Rb3La2YS6 in C2/m
functional: r2SCAN+rVV10
energy offset between the first and second valence bands: 0.00 eV